DFT results

| Compound | Space group | Functional | Remark | Computed bandgap [eV] |
|---|---|---|---|---|
| M'-TmTaO₄ | - | an optimally tuned hybrid | 4f levels left out | 6.40 |
| double perovskite Sr₂GdRuO₆ | - | HSE06 hybrid DFT | - | 2.36 |
| cubic Ca₃Ga₃Sn₂O₁₂ | #230 | TASK | - | 0.00 |
| Pb2OSe | C2/c | r2SCAN meta-GGA | - | 0.89 |
| orthorhombic Mg₂Co₅B₄ | #69 | r2SCAN meta-GGA | - | 0.00 |
| monoclinic Cu₂ZnSiTeS₃ | #8 | TASK | - | 1.82 |
| monoclinic SrSnGeO₅ | #15 | an optimally tuned hybrid with spin-orbit coupling | - | 5.37 |
| Ca2PtZn | Amm2 | r2SCAN meta-GGA | - | 0.00 |